Calculated properties

With DFT-r2SCAN, we obtain for CaIn4Sn (Cmcm) an enthalpy of formation of -0.24 eV per atom. Calculations on Rb2LiGdCl6 (Fm-3m) with r²SCAN+rVV10 yield a magnetic moment of 0.70 μ_B/atom. With r²SCAN+rVV10, we obtain for SrSe2F10 (C2/c) a pressure coefficient of the band gap dE_g/dP of -42.8 meV/GPa, a computed band gap volume deformation potential of 1.27 eV, a computed direct-gap volume deformation potential aV of 0.80 eV and a bulk modulus of elasticity of 29.6 GPa. With DFT-r2SCAN, we obtain for Sr3Ga2GeSi (Imm2) a 4p-projected electron count per Ge site in the occupied bands of 3.7, a centroid of the occupied Ge 4p PDOS (EF = 0) of -2.08 eV, a 3p-projected electron count per Si site in the occupied bands of 3.6 and a centroid of the occupied Si 3p PDOS (EF = 0) of -2.12 eV. With DFT-r2SCAN, we obtain for YMoC2 (Pnma) an optical absorption per unit volume of a small spherical particle in water between 400 and 700 nm of 14 μm²/μm³ and an optical absorption per unit volume of a small spherical particle in water between 700 and 1350 nm of 5.7 μm²/μm³. Calculations on Cs2RbNiCl6 (Fm-3m) with r²SCAN+U+rVV10 yield a spontaneous magnetization of 0.038 T and a spin polarization P at the Fermi energy of 100 %. With DFT-r2SCAN, we obtain for La3Al3Ge2 (Cmcm) a plasma frequency of 2.54 eV, a vF,rms of 3.30 ×10⁵ m/s, a ρ0λ product of 26.9 ×10⁻¹⁶ Ω m², a minimum unscreened plasma frequency of 2.43 eV, a maximum plasma energy ħω_p of 2.66 eV and a best-axis ρλ of 25.8 ×10⁻¹⁶ Ω m². Calculations on Li2SrNpCl8 (P2/m) with r²SCAN+U yield an opposite-spin valence band edge below the VBM of 0.17 eV and an absolute difference between majority- and minority-spin CBM energies of 0.72 eV.